{"formula": "cubic PtAl₂", "sg": "No. 225", "case": "tin at the platinum position (Sn_{Pt})", "xc": "PBEsol on r²SCAN geometries", "remark": "not checked against measurements", "solution energy of Sn relative to bulk Sn and bulk Pt [eV]": 2.69}
{"formula": "an extra In atom in densified amorphous SiO2", "case": "charge +3, Fermi level at mid-gap, mean over cells' lowest sites", "xc": "r²SCAN+rVV10 on r²SCAN geometries", "remark": "not checked against measurements; the glass is a bond-switching model", "heat of solution relative to bulk In [eV]": 5.23, "solution energy relative to a free In atom [eV]": 2.58}
{"formula": "cubic NiSi₂", "sg": "No. 225", "case": "bismuth at the nickel position (Bi_{Ni})", "xc": "RPBE on r²SCAN geometries", "remark": "not checked against measurements", "solution energy of Bi relative to bulk Bi and bulk Ni [eV]": 6.46}
{"formula": "tetragonal Ta₄N₅", "sg": "No. 87", "case": "rhodium at the tantalum position (Rh_{Ta})", "xc": "PBEsol on r²SCAN geometries", "remark": "not checked against measurements", "solution energy of Rh relative to bulk Rh and bulk Ta [eV]": 4.96}
{"formula": "hexagonal Ti₅Si₃", "sg": "No. 193", "case": "Br trapped at a vacancy of Si, Br neighbouring 9 Ti and 2 Si, vacancy creation included, Br from HBr precursor giving off H₂, Si removed to its elemental phase", "xc": "r²SCAN", "remark": "not checked against measurements", "solution energy without ZPE correction [eV]": 2.39, "dissolution energy including zero-point vibrational energy [eV]": 2.40}
{"formula": "tetragonal TiAl₃", "sg": "No. 139", "case": "S trapped at a vacancy of Ti, S coordinated by 3 Ti and 9 Al, one Al displaced from its site onto the Ti sublattice, vacancy formation energy included, S from H₂S with H₂ as by-product, removed Ti referenced to elemental Ti", "xc": "r²SCAN", "remark": "not checked against measurements", "solution energy without ZPE correction [eV]": 2.35, "dissolution energy including zero-point vibrational energy [eV]": 2.26}
{"formula": "hexagonal Ta₂AlC", "sg": "No. 194", "case": "iridium at the carbon position (Ir_{C})", "xc": "PBEsol on r²SCAN geometries", "remark": "not checked against measurements", "heat of solution of iridium (references: bulk Ir, diamond-phase carbon) [eV]": 6.91}
{"formula": "W2C", "sg": "P-31m", "case": "interstitial Mg", "xc": "optB86b-vdW on r²SCAN geometries", "remark": "not checked against measurements", "dissolution energy of Mg, referenced to bulk Mg [eV]": 5.42}
{"formula": "hexagonal Pd₂Si", "sg": "No. 189", "case": "cobalt at the silicon position (Co_{Si}), lowest-energy inequivalent site", "xc": "r²SCAN", "remark": "not checked against measurements", "solution energy of Co relative to bulk Co and bulk Si [eV]": 2.05}
{"formula": "cubic NbC", "sg": "No. 225", "case": "iridium at the niobium position (Ir_{Nb})", "xc": "optB86b-vdW on r²SCAN geometries", "remark": "not checked against measurements", "solution energy of Ir relative to bulk Ir and bulk Nb [eV]": 4.12}
{"formula": "cubic Mo₃Si", "sg": "No. 223", "case": "nickel at the silicon position (Ni_{Si})", "xc": "RPBE on r²SCAN geometries", "remark": "not checked against measurements", "solution energy of Ni relative to bulk Ni and bulk Si [eV]": 1.07}
{"formula": "interstitial Zn in amorphous Ir₄₅Ta₅₅", "case": "inserted into the largest voids, then relaxed, average over sites", "xc": "PBEsol on r²SCAN geometries", "remark": "not checked against measurements; a learned potential made the glass", "heat of solution relative to bulk Zn [eV]": 0.12}
{"formula": "interstitial Ta in amorphous W₄N", "case": "inserted into the largest voids, then relaxed, average over sites", "xc": "r²SCAN", "remark": "not checked against measurements; a learned potential made the glass", "heat of solution relative to bulk Ta [eV]": 0.35}
{"formula": "cubic RuSi", "sg": "No. 221", "case": "chromium at the silicon position (Cr_{Si}), Δμi ≤ 0 and vacancy E_f ≥ 0 as the only bounds on the rich limits, no limits from other compounds", "xc": "optB86b-vdW on r²SCAN geometries", "remark": "not checked against measurements", "dissolution energy of Cr from bulk Cr (Ru-rich) [eV]": 0.37, "dissolution energy of Cr from bulk Cr (Si-rich) [eV]": 0.97}
{"formula": "TiN", "sg": "Fm-3m", "case": "Bi on N's site, rich limits set by the pure elements or spontaneous vacancies, ignoring other compounds", "xc": "r²SCAN", "remark": "not checked against measurements", "dissolution energy of Bi from bulk Bi (Ti-rich) [eV]": 10.30, "dissolution energy of Bi from bulk Bi (N-rich) [eV]": 12.52}